First-principles data

Task: estimate the DFT-HSE06 result for MoGe₂ (space group P6₂22, #180).
Answer: elastic constant C44 123.3 GPa, Poisson's ratio (Hill average) 0.224, longitudinal speed of sound in a polycrystal 6.322 km/s, transverse speed of sound in a polycrystal 3.771 km/s and elastic Debye temperature 505.9 K

Task: estimate the EAM (force field) result for TiTa2Mo6 (space group P-31m).
Answer: elastic constant C44 90.60 GPa, Poisson's ratio (Hill average) 0.309, longitudinal speed of sound in a polycrystal 5.628 km/s, transverse speed of sound in a polycrystal 2.958 km/s and elastic Debye temperature 388.5 K

Q: What does DFT-PBEsol give for LiZrRhSi (space group F4̄3m, #216)?
A: The elastic constant C44 is 102.1 GPa, the Poisson's ratio (Hill average) is 0.290, the longitudinal speed of sound in a polycrystal is 6.247 km/s, the transverse speed of sound in a polycrystal is 3.397 km/s and the elastic Debye temperature is 463.3 K.

Task: estimate the SevenNet-l3i5 (machine-learned potential) result for Sc₂PtPdGa₂ (space group P6̄m2, #187).
Answer: elastic constant C44 12.52 GPa, Poisson's ratio (Hill average) 0.412, longitudinal speed of sound in a polycrystal 4.167 km/s, transverse speed of sound in a polycrystal 1.609 km/s and elastic Debye temperature 209.4 K

Q: What does DFT-PBEsol give for Zr₄MnPd₃ (space group P4/mmm, #123)?
A: The elastic constant C44 is 45.44 GPa.

Task: estimate the EAM (force field) result for Ta₃Mo₅ (space group P4/mmm, #123).
Answer: elastic constant C44 102.2 GPa, Poisson's ratio (Hill average) 0.317, longitudinal speed of sound in a polycrystal 5.283 km/s, transverse speed of sound in a polycrystal 2.736 km/s and elastic Debye temperature 358.9 K

Q: What does SevenNet-l3i5 (machine-learned potential) give for TaSi₃C₄ (space group R3m, #160)?
A: The elastic constant C44 is 62.16 GPa, the Poisson's ratio (Hill average) is 0.288, the longitudinal speed of sound in a polycrystal is 7.425 km/s, the transverse speed of sound in a polycrystal is 4.053 km/s and the elastic Debye temperature is 597.8 K.

Q: What does SevenNet-l3i5 (machine-learned potential) give for Y2MnPd4As3 (space group P-4m2)?
A: The elastic constant C44 is 7.29 GPa and the Poisson's ratio (Hill average) is 0.414.